Calculated properties

We ran r2SCAN+rVV10 on Sn3S4 [R-3m] and found that its bulk modulus is 42 GPa.